Calculated properties

KBe4As3 (P4/mmm); DFT-PBEsol; volume: 17.0 Å³/atom
Pt2NiGe3 (R3m); DFT-r2SCAN; density: 10.90 g/cm³; mean distance to the nearest neighbour: 2.472 Å; lattice constant a: 3.940 Å; lattice constant c: 22.66 Å; mean distance from the Ge site to its first shell of neighbours: 2.770 Å
Ba3 S4 Sn1 (Pmm2, #25); DFT-PBEsol; volume: 30.1 Å³/atom
Ag1 F5 Mg2 (Cmcm, #63); DFT-PBEsol (remark: without LO-TO splitting); highest zone-center phonon frequency: 514 cm-1
Al1 Ga1 In1 Te3 (Cm, #8); HSE06+D3(BJ); calculated smallest direct gap: 1.866 eV
PbCdF4 (P4/mmm), at 10 GPa; M06-HF; calculated smallest direct gap: 12.23 eV
Hf1 Mo2 N2 Ti1 (Pm, #6); DFT-PBEsol; volume: 12.5 Å³/atom
Al1 Pd2 (I4/mcm, #140); mBEEF; volume: 14.6 Å³/atom